Calculated properties

Calculations on Pd₅Cu₃ (P4/mmm, No. 123) (+0.75% shear strain between [100] and [001]) with OFR2 yield a mean density of states in a window of roughly ±0.2 eV centred on E_F of 1.103 states/eV per atom.
With r²SCAN, we obtain for CoPtNi (P3m1) (-1.5% biaxial strain in the (11-20) plane) a mean density of states in a window of roughly ±0.2 eV centred on E_F of 0.969 states/eV per atom, an average electron speed at the Fermi level of 3.759 10⁵ m/s, a spin polarisation near the Fermi level of -69.01 % and a maximum local spin moment of 1.987 μB.
With GGA-PBEsol, we obtain for ErZn₅ (P6/mmm, No. 191) a mean density of states in a window of roughly ±0.2 eV centred on E_F of 1.355 states/eV per atom, a spin polarisation near the Fermi level of -76.61 % and a maximum local spin moment of 2.473 μB.
With WC, we obtain for CaInSn (P6₃/mmc, No. 194) (at 2 GPa) a mean density of states in a window of roughly ±0.2 eV centred on E_F of 0.341 states/eV per atom.
Calculations on Ge₂Te₃ (P3̄1m, No. 162) (+1.5% uniaxial strain along [0001], other dimensions held) with r2SCAN+rVV10 yield a mean density of states in a window of roughly ±0.2 eV centred on E_F of 0.368 states/eV per atom, an energy relative to the unstrained structure of 0.552 meV per atom and a uniaxial stress (tension positive) of 0.454 GPa.
Calculations on FeNiAg₂ (P4mm, No. 99) (on the lattice of FeNiCu2) with GGA-PBEsol yield a mean density of states in a window of roughly ±0.2 eV centred on E_F of 0.625 states/eV per atom, an average electron speed at the Fermi level of 3.924 10⁵ m/s, a spin polarisation near the Fermi level of -39.75 %, a maximum local spin moment of 2.276 μB, a magnetocrystalline anisotropy energy (positive for an easy axis) of -0.035 meV per atom and a magnetocrystalline anisotropy constant K (K > 0 for an easy axis) of -0.509 MJ/m³.
Calculations on CrB-type MnB (+3% biaxial strain in the (001) plane) with r²SCAN yield a mean density of states in a window of roughly ±0.2 eV centred on E_F of 0.414 states/eV per atom, an average electron speed at the Fermi level of 3.630 10⁵ m/s, a spin polarisation near the Fermi level of 1.35 % and a maximum local spin moment of 2.508 μB.
Calculations on CuCoSn₄ (I422, No. 97) with PBEsol+SOC yield a mean density of states in a window of roughly ±0.2 eV centred on E_F of 0.589 states/eV per atom.
With r²SCAN, we obtain for Mg₃Y₂Co₂ (C2/m, No. 12) (+1.5% biaxial strain in the (010) plane) a mean density of states in a window of roughly ±0.2 eV centred on E_F of 0.693 states/eV per atom, an energy relative to the unstrained structure of 1.708 meV per atom and a mean in-plane stress σ_∥ (positive = tensile) of 0.856 GPa.
With HSE06, we obtain for NdScSb (I4/mmm, No. 139) a mean density of states in a window of roughly ±0.2 eV centred on E_F of 0.385 states/eV per atom, a spin polarisation near the Fermi level of 63.43 % and a maximum local spin moment of 3.395 μB.
Calculations on Hf2Ni4ZnGa (P-3m1) (-1.6% uniaxial strain along [1-100]) with mBEEF yield a mean density of states in a window of roughly ±0.2 eV centred on E_F of 0.602 states/eV per atom.
With GGA-PBEsol, we obtain for BaNi₂Si (P6₃/mmc, No. 194) a mean density of states in a window of roughly ±0.2 eV centred on E_F of 0.759 states/eV per atom, a shear modulus (VRH average) of 29.80 GPa, a Young's modulus E in the Hill approximation of 79.55 GPa, a second-order elastic constant C11 of 170.6 GPa, a second-order elastic constant C12 of 65.98 GPa and a second-order elastic constant C13 of 36.83 GPa.